Calculated properties

- CaMg5Te6 in Cm: GGA-PBEsol lattice constant a 24.36 angstrom, lattice constant b 4.617 angstrom, unit-cell parameter c 7.437 angstrom, β (conventional cell) 90.22 degrees
- In4NP2As in R3m, (11-20) face, 4.1 Å film: DFT-LDA calculated smallest valence-to-conduction band gap at the same k-point 1.575 eV
- Cd8Se3STe4 in P3m1: GGA-PBEsol energy of mixing ΔE_mix (reference states: Cd2STe and Cd2SeTe, both in space group P3m1) -0.170 meV/atom, GH 12.81 GPa, Hill-averaged Young's modulus 35.43 GPa, elastic stiffness constant C11 67.27 GPa, elastic stiffness constant C12 43.88 GPa, elastic stiffness constant C13 38.05 GPa
- FeAg3 in Pm-3m: GGA-PBEsol (remark: not the ground state) magnetic moment 0.74 Bohr magnetons per atom
- gold, (111) face, 9.4 Å film: GGA-PBE D(E) averaged from about 0.2 eV below to about 0.2 eV above EF 0.248 states/eV per atom
- TiNbC in P3m1, (11-20) face, 4.6 Å film: GGA-PBEsol mean NN distance 2.036 angstrom, slab thickness d between the centres of the outermost atoms 2.951 angstrom, min. internuclear distance 2.004 angstrom
- anticotunnite sodium sulfide, (001) face, 4.2 Å film: HSE06@PBE calculated smallest valence-to-conduction band gap at the same k-point 2.482 eV
- FeCoB in Pbcm, (010) surface, 7.5 Å film: GGA-PBE D(E) averaged from about 0.2 eV below to about 0.2 eV above EF 0.945 states/eV per atom, electron spin polarization in an energy window around EF -50.01 %, largest atomic spin magnetic moment 2.624 μ_B
- rubidium hexafluoroantimonate in R-3, (11-20) face, 3.9 Å film: GGA-PBEsol electron affinity (EA) 3.90 eV
- zircon-type ZrSiO4, (110) face, 9.3 Å film: DFT-LDA electron affinity (EA) 3.81 eV
- C15 YIr2 in Fd-3m, Cu substituting for Ir, 1 in 16: GGA-PBEsol lattice constant a 7.480 angstrom, average distance from the impurity site to the 6 nearest atoms 2.617 angstrom, relative variation of the volume per atom -0.633 %
- In3GaP2As2 in Pmm2: r2SCAN meta-GGA calculated largest energy gap near the Fermi level 0.653 eV, calculated electronic gap between occupied and empty levels 0.653 eV
- TeSe2 in P1: PW91 (remark: doubtful: it includes the strain energy of another functional's geometry) ΔE_mix vs. P3121 Te and P3121 Se -11.75 meV/atom
- PdTeSe in P3m1: GGA-PBEsol D(E) averaged from about 0.2 eV below to about 0.2 eV above EF 0.430 states/eV per atom
- niccolite (nickel arsenide), (11-20) face, 5.5 Å film: GGA-PBE calculated band gap 0.00 eV [experimental value: bulk NiAs (niccolite, P63/mmc): band gap = 0 eV (metallic, no gap)]
- L12 Au3Cu, (111) face, 9.2 Å film: GGA-PBE (remark: doubtful: the k-mesh, or the interpolation on it, may be too coarse) WF 5.13 eV